Task: estimate the transition-state theory on ωB97M-V//r2SCAN+rVV10 result for the etch step (*O)3Si(OH) + HCl(g) → (*O)2SiCl(OH) + *OH (HCl breaking the Si-O back bond) on amorphous SiO2 with a surface OH concentration of 4.1 × 10¹⁴ cm⁻² (Si site, starting Si-O bonds (Å): 1.59, 1.61, 1.64, 1.65, cell 1.45 nm²) (remark: r2SCAN+rVV10 missed its lab check on barriers; one patch of a glass that a learned potential made; one site of one small amorphous model; the surface is metastable, as it has a lower form).
Answer: log10 of the rate of passing over the activation barrier in s⁻¹ per available site, gas reactant at 1 Torr, 25 °C -13.0, log10 of the rate of passing over the activation barrier in s⁻¹ per available site, gas reactant at 1 Torr, 250 °C -6.5, log10 of the rate of passing over the activation barrier in s⁻¹ per available site, gas reactant at 1 Torr, 600 °C -3.0, log10(k/s⁻¹) from the adsorbed state at 25 °C -9.2, log10(k/s⁻¹) from the adsorbed state at 250 °C 0.0 and log10(k/s⁻¹) from the adsorbed state at 600 °C 4.8

Task: estimate the r²SCAN result for a Zn atom (bonded to 4 O; 3.83 Å from the defect) at an O vacancy holding one H (charge +1; as H on metal; the missing O was bonded to 2 In and 1 Ga; nearest metals Ga at 1.7 Å, In at 2.0 Å, In at 2.4 Å, Ga at 3.3 Å and Zn at 3.8 Å) in low-density amorphous InGaZnO4 (4.75 g/cm³) (remark: not checked against measurements; a learned potential made the glass; without the cell's charged background, about 0.2 eV higher per unit of positive charge; with the core hole its sign may differ).
Answer: initial-state Zn 1s core-level shift (CLS) from the mean Zn binding energy in the defect-free film 0.62 eV and initial-state Zn 1s core-level binding energy shift relative to the same atom in the defect-free structure 0.21 eV